Simulation summary

At the DFT (PBEsol) level, AgAlSiS4 [I-4, #82] shows an elastic stiffness c13 of 39.17 GPa, an elastic stiffness c33 of 62.73 GPa, an elastic stiffness c44 of 28.20 GPa, a νH of 0.300, a polycrystalline longitudinal sound velocity of 4.619 km s⁻¹ and a polycrystalline transverse sound velocity of 2.471 km s⁻¹.
At the DFT (PBEsol) level, La2ZnPtO6 [R-3, #148] shows an elastic stiffness c13 of 121.6 GPa, an elastic stiffness c33 of 224.0 GPa, an elastic stiffness c44 of 54.77 GPa, a νH of 0.361, a polycrystalline longitudinal sound velocity of 5.273 km s⁻¹ and a polycrystalline transverse sound velocity of 2.457 km s⁻¹.
According to DFT (PBEsol), Y2CuAl [P4/mmm] has an elastic stiffness c13 of 57.61 GPa, an elastic stiffness c33 of 107.5 GPa, an elastic stiffness c44 of 50.02 GPa, an isotropically averaged Drude plasma energy of 3.588 eV, an intraband plasma frequency ωp (E ∥ ab) of 3.279 eV and an intraband plasma energy for polarisation parallel to the c axis of 4.137 eV.
At the SOGGA11 level, ScInN2 [P4/nmm, #129] shows an elastic stiffness c13 of 125.2 GPa, an elastic stiffness c33 of 342.4 GPa, an elastic stiffness c44 of 144.1 GPa, a νH of 0.227, a polycrystalline longitudinal sound velocity of 7.616 km s⁻¹ and a polycrystalline transverse sound velocity of 4.526 km s⁻¹.
At the DFT (PBEsol) level, NbZn2Al [P4/mmm] shows an elastic stiffness c13 of 86.87 GPa, an elastic stiffness c33 of 236.8 GPa, an elastic stiffness c44 of 103.9 GPa, a νH of 0.230, a polycrystalline longitudinal sound velocity of 6.085 km s⁻¹ and a polycrystalline transverse sound velocity of 3.603 km s⁻¹.
At the DFT (PBEsol) level, Cd2GeTe4 [I-4] shows an elastic stiffness c13 of 22.26 GPa, an elastic stiffness c33 of 38.40 GPa, an elastic stiffness c44 of 18.85 GPa, a νH of 0.283, a polycrystalline longitudinal sound velocity of 2.943 km s⁻¹ and a polycrystalline transverse sound velocity of 1.619 km s⁻¹.
According to DFT (PBEsol), SrRuPb2O6 [R-3] has an elastic stiffness c13 of 56.29 GPa, an elastic stiffness c33 of 128.4 GPa, an elastic stiffness c44 of 36.50 GPa, a largest local magnetic moment (spin contribution) of 0.864 μB, a νH of 0.334 and a polycrystalline longitudinal sound velocity of 4.091 km s⁻¹.
According to DFT (PBEsol), HgHfCl6 [R-3, #148] has an elastic stiffness c13 of 16.03 GPa, an elastic stiffness c33 of 47.10 GPa, an elastic stiffness c44 of 9.45 GPa, a νH of 0.297, a polycrystalline longitudinal sound velocity of 2.679 km s⁻¹ and a polycrystalline transverse sound velocity of 1.439 km s⁻¹.
According to HSE06+D3(BJ), In4TeSeS2 [R3m, #160] has an elastic stiffness c13 of 17.61 GPa, an elastic stiffness c33 of 43.33 GPa, an elastic stiffness c44 of 13.06 GPa and a νH of 0.273.
According to DFT (PBEsol), BeZn2S3 [P3m1, #156] has an elastic stiffness c13 of 48.96 GPa, an elastic stiffness c33 of 168.5 GPa, an elastic stiffness c44 of 35.77 GPa, a νH of 0.294, a polycrystalline longitudinal sound velocity of 6.074 km s⁻¹ and a polycrystalline transverse sound velocity of 3.281 km s⁻¹.
According to DFT (PBEsol), MoCu2Al [P4mm] has an elastic stiffness c13 of 157.8 GPa, an elastic stiffness c33 of 195.9 GPa, an elastic stiffness c44 of 128.5 GPa, an isotropically averaged Drude plasma energy of 5.121 eV, an intraband plasma frequency ωp (E ∥ ab) of 5.478 eV and an intraband plasma energy for polarisation parallel to the c axis of 4.319 eV.
According to DFT (PBEsol), CuAu-type copper thiogallate has an elastic stiffness c13 of 72.66 GPa, an elastic stiffness c33 of 119.6 GPa, an elastic stiffness c44 of 51.70 GPa, a νH of 0.315, a polycrystalline longitudinal sound velocity of 5.549 km s⁻¹ and a polycrystalline transverse sound velocity of 2.885 km s⁻¹.
At the DFT (PBEsol) level, MgHf2Sn [P4/mmm, #123] shows an elastic stiffness c13 of 73.66 GPa, an elastic stiffness c33 of 142.2 GPa, an elastic stiffness c44 of 79.57 GPa, an isotropically averaged Drude plasma energy of 4.999 eV, an intraband plasma frequency ωp (E ∥ ab) of 5.291 eV and an intraband plasma energy for polarisation parallel to the c axis of 4.356 eV.
According to DFT (PBEsol), In3Al4Sb7 [R3m] has an elastic stiffness c13 of 27.11 GPa, an elastic stiffness c33 of 92.56 GPa, an elastic stiffness c44 of 22.15 GPa, a νH of 0.280, a Vickers hardness (empirical model) of 3.790 GPa and a polycrystalline longitudinal sound velocity of 4.081 km s⁻¹.
According to r2SCAN meta-GGA, EuPtSn2Si [I4mm] has an elastic stiffness c13 of 65.54 GPa, an elastic stiffness c33 of 130.7 GPa, an elastic stiffness c44 of 37.33 GPa, a largest local magnetic moment (spin contribution) of 6.902 μB, a νH of 0.317 and a polycrystalline longitudinal sound velocity of 3.800 km s⁻¹.
At the DFT (PBEsol) level, Ba2PtH4 [I4/mmm, #139] shows an elastic stiffness c13 of 23.12 GPa, an elastic stiffness c33 of 61.11 GPa, an elastic stiffness c44 of 7.75 GPa, a νH of 0.332, a polycrystalline longitudinal sound velocity of 2.945 km s⁻¹ and a polycrystalline transverse sound velocity of 1.477 km s⁻¹.